Crystal  Space group  System  Functional  Remark  Result
nitrogen substituting for oxygen in amorphous InGaZnO4 with a low density of 4.75 g/cm³  -  at an O site originally bonded to Ga at 1.84 Å, In at 2.04 Å, In at 2.11 Å  HSE06 (relaxed in HSE06)  a learned potential made the glass; not checked against measurements, and a related check on crystals missed; the RPA puts such levels lower in energy; one site in one model  (1+/1-) level's depth below the conduction band minimum 0.61 eV
an O vacancy holding one H in amorphous Ga-Sn oxide (Ga:Sn = 1:1)  -  mean over sites  HSE06 (relaxed in HSE06)  a learned potential made the glass; not checked against measurements; the RPA puts such levels lower in energy; some of its traps are shallow in r2SCAN, and may ionise in a larger cell; at some sites another trap is over 1 eV lower  (1+/1-) level's depth below the conduction band minimum -0.47 eV; thermodynamic transition level ε(+1/-1) measured downwards from the CBM, after any downhill hop in each charge state -0.66 eV
O_i in a-Ga-Zn-O (Ga:Zn = 1:2)  -  at a site where it rests at charge 0 as a peroxide ion, with O bonded to Zn at 1.97 Å, Zn at 2.04 Å, Zn at 2.20 Å, and O bonded to Zn at 2.01 Å, Ga at 2.20 Å, Zn at 2.50 Å  r²SCAN  a learned potential made the glass; not checked against measurements, and a related check on crystals missed; a single hole may be bound too weakly; one site in one model  (1-/2-) level's depth below the conduction band minimum 1.13 eV; (1-/2-) level relative to the valence band maximum 0.41 eV
O vacancy holding one H in amorphous In-Ga oxide (In:Ga = 1:2)  -  mean over 3 sites with 1 In + 3 Ga around the site  HSE06  a learned potential made the glass; not checked against measurements; the RPA puts such levels lower in energy; some of its traps are shallow in r2SCAN, and may ionise in a larger cell; at some sites another trap is over 1 eV lower  (1+/1-) level's depth below the conduction band minimum -0.69 eV; thermodynamic transition level ε(+1/-1) measured downwards from the CBM, after any downhill hop in each charge state -0.69 eV
O vacancy in amorphous In–Ga–Zn–O with a cation ratio In:Ga:Zn of 2:1:1  -  171-atom sample no. 2  HSE06 (relaxed in HSE06)  a learned potential made the glass; not checked against measurements; the RPA puts such levels lower in energy  trap depth below EC of the (+2/0) level, with the energetically preferred site taken for each charge -0.42 eV
H_i defect in amorphous In-Ga-Mg oxide, cation ratio In:Ga:Mg = 1:1:1  -  154-atom sample no. 4  DD-PBE0  a learned potential made the glass; not checked against measurements  position of the (+1/-1) defect level below the bottom of the conduction band (energetically most favourable site for each charge, hydride centres only at -1) -0.10 eV; trap depth below EC of the (+1/-1) level, with the energetically preferred site taken for each charge 0.21 eV
O_i in a-In-Ga-O (In:Ga = 3:1)  -  at a site where it rests at charge 0 as a peroxide ion, with O bonded to Ga at 2.04 Å, In at 2.14 Å, and O bonded to In at 2.16 Å, In at 2.32 Å, In at 2.40 Å  HSE06  a learned potential made the glass; not checked against measurements, and a related check on crystals missed; a single hole may be bound too weakly; one site in one model; includes a lasting rearrangement of the glass  (0/1-) level's depth below the conduction band minimum -0.05 eV
O_i defect in amorphous In-Ga-Zn oxide, cation ratio In:Ga:Zn = 3:1:1  -  at a site where it rests at charge 0 as a peroxide ion, with O bonded to Zn at 1.99 Å, In at 2.18 Å, and O bonded to In at 2.15 Å, In at 2.24 Å, In at 2.64 Å  HSE06  a learned potential made the glass; not checked against measurements, and a related check on crystals missed; a single hole may be bound too weakly; one site in one model; includes a lasting rearrangement of the glass  (1-/2-) level's depth below the conduction band minimum 1.02 eV; (1-/2-) level relative to the valence band maximum 1.17 eV
monoclinic diarsenic triselenide  -  P_i  DD-RSH-CAM  a lower state may be missing; this method missed its lab check  (1-/3-) level's depth below the conduction band minimum 0.30 eV
single-layer h-BN (no substrate) with Mg_B next to V_N  -  -  r²SCAN+rVV10 + SOC  the conduction band edge is a weakly bound state; such values missed their lab check  (1+/0) level's depth below the conduction band minimum 5.55 eV; (0/1-) level's depth below the conduction band minimum 1.35 eV
H_i defect in amorphous In-Ga-Sn oxide, cation ratio In:Ga:Sn = 4:1:1  -  mean over samples  r²SCAN  a learned potential made the glass; not checked against measurements; the RPA puts such levels lower in energy  position of the (+1/-1) defect level below the bottom of the conduction band (energetically most favourable site for each charge, hydride centres only at -1) -1.45 eV
Cl on O's site in amorphous Ga-Zn oxide (Ga:Zn = 1:1)  -  at an O site originally bonded to Ga at 1.83 Å, Ga at 1.88 Å, Zn at 1.99 Å  r²SCAN  a learned potential made the glass; not checked against measurements; one site in one model; one of its charges may have a lower form; includes a lasting rearrangement of the glass  (1+/1-) level's depth below the conduction band minimum -0.39 eV
H_i in a-In-W-O (In:W = 5:1)  -  165-atom sample no. 6  r²SCAN  a learned potential made the glass; not checked against measurements; the RPA puts such levels lower in energy  position of the (+1/-1) defect level below the bottom of the conduction band (energetically most favourable site for each charge, hydride centres only at -1) -0.78 eV; trap depth below EC of the (+1/-1) level, with the energetically preferred site taken for each charge -0.42 eV
fluorine substituting for oxygen in amorphous indium gallium zinc oxide (In:Ga:Zn = 10:1:1)  -  at an O site originally bonded to In at 2.09 Å, In at 2.15 Å, In at 2.26 Å, In at 2.42 Å  HSE06  a learned potential made the glass; not checked against measurements; one site in one model; one of its charges may have a lower form; the ion has left its site, so it's more like an interstitial near a neutral vacancy  (1+/1-) level's depth below the conduction band minimum -0.98 eV
N on O's site in amorphous In-Ga-Zn oxide (In:Ga:Zn = 2:1:3)  -  at an O site originally bonded to Ga at 1.86 Å, Zn at 1.95 Å, Ga at 1.95 Å  HSE06  a learned potential made the glass; not checked against measurements, and a related check on crystals missed; a single hole may be bound too weakly; one site in one model  (1+/0) level's depth below the conduction band minimum -0.03 eV; (1+/0) level relative to the valence band maximum 2.24 eV
H_i defect in amorphous In-Si-Zn oxide, cation ratio In:Si:Zn = 3:1:2  -  mean over sites  DD-PBE0  a learned potential made the glass; not checked against measurements  (+1/-1) transition level below the conduction band minimum (only hydride configurations counted for charge -1) -0.38 eV
interstitial O in amorphous In-Ga-Zn oxide (In:Ga:Zn = 1:4:1)  -  at a site where it rests at charge 0 as a peroxide ion, with O bonded to Ga at 1.92 Å, Ga at 1.95 Å, and O bonded to Ga at 2.03 Å, Zn at 2.06 Å  HSE06  a learned potential made the glass; not checked against measurements, and a related check on crystals missed; a single hole may be bound too weakly; one site in one model; includes a lasting rearrangement of the glass  (0/1-) level's depth below the conduction band minimum 0.79 eV; (1-/2-) level's depth below the conduction band minimum 1.61 eV; (1-/2-) level relative to the valence band maximum 1.41 eV
H_i in a-Sn-Zn-O (Sn:Zn = 1:2)  -  154-atom sample no. 5  HSE06  a learned potential made the glass; not checked against measurements; the RPA puts such levels lower in energy  position of the (+1/-1) defect level below the bottom of the conduction band (energetically most favourable site for each charge, hydride centres only at -1) -0.75 eV; trap depth below EC of the (+1/-1) level, with the energetically preferred site taken for each charge -0.09 eV
H_i defect in amorphous In-Mg-Zn oxide, cation ratio In:Mg:Zn = 3:1:2  -  mean over sites  HSE06  a learned potential made the glass; not checked against measurements; the RPA puts such levels lower in energy; some of its traps are shallow in r2SCAN, and may ionise in a larger cell  (1+/1-) level's depth below the conduction band minimum -0.73 eV; thermodynamic transition level ε(+1/-1) measured downwards from the CBM, after any downhill hop in each charge state -0.75 eV
F_O in amorphous Ga-Zn oxide (Ga:Zn = 1:5)  -  mean over sites  HSE06 (relaxed in HSE06)  a learned potential made the glass; not checked against measurements; some of its traps are shallow in r2SCAN, and may ionise in a larger cell  (1+/1-) level's depth below the conduction band minimum -0.40 eV
chlorine substituting for oxygen in amorphous indium gallium zinc oxide (In:Ga:Zn = 1:1:2)  -  at an O site originally bonded to Zn at 1.94 Å, Zn at 2.00 Å, In at 2.12 Å, Ga at 2.14 Å  r²SCAN  a learned potential made the glass; not checked against measurements; one site in one model; one of its charges may have a lower form; includes a lasting rearrangement of the glass  (1+/1-) level's depth below the conduction band minimum -1.10 eV
O vacancy in amorphous In–Ga–Zn–O with a cation ratio In:Ga:Zn of 2:1:2  -  mean over sites  HSE06  a learned potential made the glass; not checked against measurements; the RPA puts such levels lower in energy; leaves out sites that trap nothing, so probably too deep for the whole film; some of its traps are shallow in r2SCAN, and may ionise in a larger cell  (2+/0) level's depth below the conduction band minimum -0.36 eV
V_O in a-In-Mg-O (In:Mg = 5:1)  -  mean over sites  HSE06  a learned potential made the glass; not checked against measurements; the RPA puts such levels lower in energy; leaves out sites that trap nothing, so probably too deep for the whole film; some of its traps are shallow in r2SCAN, and may ionise in a larger cell  (2+/0) level's depth below the conduction band minimum -0.57 eV; thermodynamic transition level ε(+2/0) measured downwards from the CBM, after any downhill hop in each charge state -0.75 eV; ε(+2/0) below the CBM, with both charge states at the same site -0.30 eV
tetragonal barium metatitanate  P4mm, tetragonal  B_O, on the 1b site with 2 Ti neighbours at a mean 2.05 Å  DD-RSH-CAM  the perfect host is probably unstable at 0 K; not converged with the cell's size; a charge may not be stable  (3+/2-) level's depth below the conduction band minimum 0.34 eV; (2-/3-) level's depth below the conduction band minimum 0.19 eV